With PBEsol, we obtain for orthorhombic Nb₅Al(010) (Cmmm) (13.6 Å thick film) a DOS within ~0.2 eV of E_F of 1.030 states/eV per atom.

With r2SCAN, we obtain for tetragonal BaCa₄Zn(110) (P4/mmm) (10.8 Å thick film) (remark: doubtful) a DOS within ~0.2 eV of E_F of 1.212 states/eV per atom.